Calculated properties

compound & case & method & remark & indium-115 quadrupolar coupling C_Q [MHz] & electric-field-gradient (EFG) asymmetry η \\
\hline
amorphous InGaZnO$_4$ with a low mass density of 5.53 g cm⁻³ & In atom (bonded to 6 O; 3.49 Å from the defect) at an O vacancy (charge 0; the missing O was bonded to 2 In and 1 Ga; nearest metals In at 1.5 Å, Ga at 1.7 Å, In at 2.5 Å, Zn at 3.2 Å and In at 3.5 Å) & r2SCAN & such values missed their lab check, which had only other elements; a learned potential made the glass; the sign means little, as η is near 1 & -116 & 1 \\